Calculated properties

[r2SCAN] InAgSe2 (P3m1, #156), substitutional P on the Se site (next to 3 Ag and 1 In), substitution level 1/18: mean density of states in a window of roughly ±0.4 eV centred on EF = 0.179 states/eV per atom
[rev-vdW-DF2] Al8LaCa3 (R3m, #160): mean density of states in a window of roughly ±0.4 eV centred on EF = 0.533 states/eV per atom
[r2SCAN] YbMgGe (Pnma), neutral Ge vacancy, 24-atom cell (remark: doubtful): mean density of states in a window of roughly ±0.4 eV centred on EF = 4.168 states/eV per atom
[LDA] AuLa2Sb4 (P-4m2, #115), substitutional Sn on the Sb site (site 2 of 3), 25% Sn-doped: mean density of states in a window of roughly ±0.4 eV centred on EF = 0.566 states/eV per atom
[LDA] SnSbAs2 (R3m, #160), substitutional Pb on the Sn site, substitution level 1/7: mean density of states in a window of roughly ±0.4 eV centred on EF = 0.385 states/eV per atom
[r2SCAN] Cu3AsS4 (P-43m, #215), substitutional Te on the Cu site, substitution level 1/12: mean density of states in a window of roughly ±0.4 eV centred on EF = 0.399 states/eV per atom
[r2SCAN] RhLa4O7 (C2/m, #12), neutral La self-interstitial, supercell of 36 atoms: mean density of states in a window of roughly ±0.4 eV centred on EF = 0.001 states/eV per atom
[r2SCAN] CaPd2Sn (Pmmn), neutral Pd vacancy, 32-atom cell: mean density of states in a window of roughly ±0.4 eV centred on EF = 0.409 states/eV per atom
[HSE06] InCu2BaS4 (I-42m, #121), substitutional Ga on the In site, substitution level 1/4: mean density of states in a window of roughly ±0.4 eV centred on EF = 0.286 states/eV per atom
[vdW-DF] Mg8SrBa3 (P3m1, #156): mean density of states in a window of roughly ±0.4 eV centred on EF = 0.805 states/eV per atom
[r²SCAN+rVV10] Ni3RuY2Si4 (P-4m2, #115): mean density of states in a window of roughly ±0.4 eV centred on EF = 0.364 states/eV per atom
[LDA] Ni3Co8Rh5 (P3m1, #156): mean density of states in a window of roughly ±0.4 eV centred on EF = 1.296 states/eV per atom, spin polarization near EF = -20.72 %, maximum site-projected spin moment = 1.731 Bohr magnetons
[PBEsol] Ni8Pd2CoMn (P-1, #2): mean density of states in a window of roughly ±0.4 eV centred on EF = 1.342 states/eV per atom, spin polarization near EF = -48.57 %, Voigt–Reuss–Hill shear modulus = 95.79 GPa, Hill-averaged Young's modulus = 249.5 GPa, highest zone-center phonon frequency of the computed cell = 305.6 1/cm, maximum site-projected spin moment = 3.272 Bohr magnetons
[HSE06] W4NbZr (F-43m, #216), substitutional Ta on the Zr site, substitution level 1/4: mean density of states in a window of roughly ±0.4 eV centred on EF = 0.444 states/eV per atom
[PBEsol] ZnAgBa4 (P4/mmm, #123), substitutional Pd on the Ag site, 11.1% Pd-doped: mean density of states in a window of roughly ±0.4 eV centred on EF = 1.006 states/eV per atom
[rVV10] NbW3Se4Te4 (P3m1), Bi substituting for W (site 2 of 3), 1 in 9: mean density of states in a window of roughly ±0.4 eV centred on EF = 0.419 states/eV per atom